DFT results

DFT-PBEsol predicts that cubic CaPdF₆ (Fm3̄m) (remark: without LO-TO splitting) has a maximum zone-center phonon frequency (no LO-TO splitting) of 624 cm⁻¹.

DFT (LDA) gives tetragonal LiNa₂BN₂ (I4/mmm) (remark: without LO-TO splitting) a maximum zone-center phonon frequency (no LO-TO splitting) of 1748 cm⁻¹.

DFT-r2SCAN gives rhombohedral ZnSiN₂ (R3̄m) a formation energy from the elements of -0.48 eV atom⁻¹.

DFT-PBEsol predicts that Au2Ga2SeS3 (Cm) has a formation energy from the elements of -0.36 eV atom⁻¹.